compound & symmetry & system & functional & result \\
\hline
indium monotelluride (InTe) & R3m, No. 160 & - & r2SCAN+rVV10 and r2SCAN & hole Frohlich coupling 0.361; hole polaron binding 7.4 meV; hole polaron mass 0.21 m_e; mean longitudinal polar phonon 20 meV \\
In2SeS2 & P-3m1 & holes & HSE06 + SOC & Seebeck coefficient at 300 K (doping 1e+18 per cm³) 693 μV/K; Seebeck coefficient at 300 K (doping 1e+19 per cm³) 495 μV/K; Seebeck coefficient at 300 K (doping 1e+20 per cm³) 299 μV/K; Seebeck coefficient at 300 K (doping 1e+21 per cm³) 124 μV/K \\